Computed values

Q: What does DFT-PBE give for Mo1 S2 Se2 W1 (P-6m2)?
A: The hole mass (harmonic mean over directions) is 0.751 m_e.

Task: estimate the DFT (r2SCAN) result for rocksalt MgS (shear strain of +1.8% between the [001] and [110] directions).
Answer: hole mass (harmonic mean over directions) 0.549 m_e, energy relative to the unstrained cell 1.071 meV/atom and shear stress 1.086 GPa

Task: estimate the DFT-PBEsol result for SnSiO4 (R-3m) (at 2 GPa) (remark: doubtful).
Answer: hole mass (harmonic mean over directions) 3.648 m_e

Task: estimate the PBE+D3(BJ) result for CuAlI4 (copper aluminum iodide) (P2/m) (under 1.5 GPa pressure).
Answer: hole mass (harmonic mean over directions) 0.781 m_e